Computed values

formula	space group	case	functional	computed bandgap energy [eV]
GaBNSb	P-6m2	on the lattice of AlBNSb	HSE06+D3(BJ)	0.00